Simulation summary

- hexagonal GaN, Cd-vacancy pair (CdGa–VGa): r2SCAN (remark: Cd_Ga–v_Ga(-4) may not be converged; Cd_Ga–v_Ga can rearrange into a lower defect) lowest energy found at a separation of 4.5 Å relative to the nearest-neighbor pair (charge state -4) -0.54 eV